Calculated properties

crystal	system	theory	remark	isotropic part of the ¹¹⁵In hyperfine tensor [MHz]	principal value of A(¹¹⁵In) with the smallest magnitude [MHz]	intermediate-magnitude principal value of the ¹¹⁵In hyperfine tensor [MHz]	¹¹⁵In hyperfine coupling tensor principal component (largest in magnitude) [MHz]
amorphous InGaZnO₄ cooled from the melt at 270 K/ps	In atom (neighbours O at 2.04, 2.06, 2.10, 2.11 and 2.31 Å; nearest metal Zn at 2.94 Å; 7.41 Å from the defect) at an O vacancy holding one H (charge 0; as H on metal; the missing O was bonded to 2 In and 2 Zn; nearest metals Zn at 1.7 Å, Zn at 1.8 Å, Ga at 2.7 Å, In at 2.7 Å and Ga at 3.3 Å)	LAK on r2SCAN geometries	not checked against measurements; a learned potential made the glass; it may ionize in a larger cell; the isotropic part lacks core polarization; this form is never the stable one in HSE06	57.4	56.2	56.3	59.7